Within harmonic transition-state theory on RPBE//rev-vdW-DF2, (CH<sub>3</sub>)<sub>3</sub>CNH<sub>2</sub>* → (CH<sub>3</sub>)<sub>3</sub>CNH* + H* on Mo(110), 1.1 C6H5CH3 per nm² precoverage (cell cross-section 1.75 nm^2) (remark: may be too fast, as any rise to the separated fragments isn't counted) is found to have a log10 of the forward rate constant in s⁻¹ at 200 °C of 5.1, a log10 of the forward rate constant in s⁻¹ at 300 °C of 6.5 and a log10 of the forward rate constant in s⁻¹ at 400 °C of 7.4. the reaction Rh(CH3)(PF3)2* + H* → Rh(PF3)2* + CH4* on Rh(100) was studied in harmonic transition-state theory on RPBE//rev-vdW-DF2 (remark: a bond is so stretched that an adsorbate may be little more than its pieces; the barrier may be far too high, as the path may not begin at the reactant's lowest pose), where its 200 °C forward rate constant per site at unit coverages, log10(k/s⁻¹) equals 7.4, its 300 °C forward rate constant per site at unit coverages, log10(k/s⁻¹) equals 8.4 and its 400 °C forward rate constant per site at unit coverages, log10(k/s⁻¹) equals 9.2. cyclo[C(CH<sub>2</sub>)CCCHCH(O)]_ads → cyclo[C(CH)CCCHCH(O)]_ads + H_ads at the iridium (100) surface was studied in harmonic transition-state theory on r2SCAN+rVV10//rev-vdW-DF2 (remark: the same calculation in rev-vdW-DF2 missed its lab check on barriers), where its log10 of the forward rate constant in s⁻¹ at 200 °C equals 5.7, its log10 of the forward rate constant in s⁻¹ at 300 °C equals 7.1, its log10 of the forward rate constant in s⁻¹ at 400 °C equals 8.0 and its log10 of the reverse reaction rate per site in s⁻¹ at unit coverages and 300 °C equals 7.2.